First-principles data

With PBEsol on r2SCAN+rVV10 geometries, we obtain for a shorted capacitor of polar (Pca21) Hf0.5Zr0.5O2 (111) between Ru(0001) electrodes (6 cation planes thick, ordered alloy, hcp Ru strained to fit the film, abrupt single-domain model, polarization counted from cubic fluorite, with 1/2 H added for each outermost cation at its top interface, at the top electrode) (remark: the same calculation in r2SCAN+rVV10 missed its lab check; includes any change in the interface's bonding) a change in the electron barrier on polarization switching (pointing away from the electrode minus toward it) of -0.05 eV. With scalar-relativistic r2SCAN, we obtain for a free pair of neutral vanadium and tantalum atoms (lowest electronic state found) a highest occupied orbital energy (0.3 Å apart) of -4.50 eV, a highest occupied orbital energy (0.35 Å apart) of -4.23 eV, a highest occupied orbital energy (0.4 Å apart) of -5.31 eV, a highest occupied orbital energy (0.45 Å apart) of -5.12 eV, a highest occupied orbital energy (0.5 Å apart) of -4.66 eV and a highest occupied orbital energy (0.6 Å apart) of -4.27 eV.